Compound  Symmetry  Method  Result
tetragonal Mn-Au-In compound MnAu4In3  No. 139  OFR2  calculated band-gap energy 0.0 eV
rhombohedral Ti-V-Ni compound Ti2VNi3  No. 166  r²SCAN  lattice constant a 4.823 Å; lattice constant c 11.52 Å; volumetric mass density 6.929 g/cm^3; mean nearest-neighbor separation 2.491 Å; shortest Ni nearest-neighbour distance 2.371 Å; longest Ni bond length in the first coordination shell 2.412 Å